[r2SCAN+rVV10] copper (111) surface, bare before adsorption, with 27.3 × 10¹⁴ H atoms/cm² adsorbed, 0.66 nm² supercell (remark: a rebuilt layer, which a real surface needn't reach): broken backbonds per supercell = 16
[r2SCAN+rVV10] Si(110), with one H on each top Si atom, after adsorbing 2.4 HCl per nm², 1.25 nm² cell (remark: a rebuilt layer, which a real surface needn't reach): broken backbonds per supercell = 3
[r2SCAN+rVV10] initially bare AlN(10-10), after replacing 1.1 N per nm² by 3 Cl each, 0.93 nm² cell: broken backbonds per supercell = 0.0
[r2SCAN+rVV10] initially bare bixbyite Y2O3(111), after adsorbing 4.6 HCl per nm², 1.94 nm² cell (remark: a rebuilt layer, which a real surface needn't reach): broken backbonds per supercell = 4
[r2SCAN+rVV10] ruthenium (0001) surface, bare before adsorption, with 5.3 × 10¹⁴ S atoms/cm² adsorbed, 0.76 nm² supercell: broken backbonds per supercell = 0.0
[r2SCAN+rVV10] fluorinated rutile SnO2 (110) facet with 4.7 × 10¹⁴ terminal F/cm² and 4.7 × 10¹⁴ bridging F/cm², after replacement of 3.1 × 10¹⁴ O/cm² by 2 F each, 1.29 nm² supercell (remark: a rebuilt layer, which a real surface needn't reach; sensitive to the slab's thickness): broken backbonds per supercell = 2
[r2SCAN+rVV10] initially clean rutile TiO2(110) with 1.7 adsorbed HF molecules per nm², 1.15 nm² supercell (remark: a rebuilt layer, which a real surface needn't reach; sensitive to the slab's thickness): broken backbonds per supercell = 2
[r2SCAN+rVV10] hydroxylated wurtzite ZnO(0001), with 5.6 bridging OH per nm², after replacing 0.9 OH per nm² by F, 1.08 nm² cell (remark: the polar slab has an unscreened field): broken backbonds per supercell = 0.0
[r2SCAN+rVV10] amorphous HfO2 with 6.7 OH/nm² after adsorption of 5.0 HF/nm², 1.20 nm² supercell (remark: a rebuilt layer, which a real surface needn't reach; one patch of a glass that a learned potential made): broken backbonds per supercell = 6
[r2SCAN+rVV10] (101) face of low cristobalite (SiO2), initially with 4.9 surface F atoms/nm², following HF uptake of 2.5 molecules/nm², 1.63 nm² supercell (remark: a rebuilt layer, which a real surface needn't reach): broken backbonds per supercell = 8
[r2SCAN+rVV10] restructured amorphous Si3N4 surface bearing NH2 and NH following uptake of 0.9 HF per nm², 1.16 nm² supercell (remark: a rebuilt layer, which a real surface needn't reach; one patch of a glass that a learned potential made): broken backbonds per supercell = 2
[r2SCAN+rVV10] molybdenum (110) surface, bare before adsorption, with 7.2 × 10¹⁴ N atoms/cm² adsorbed, 0.84 nm² supercell: broken backbonds per supercell = 0.0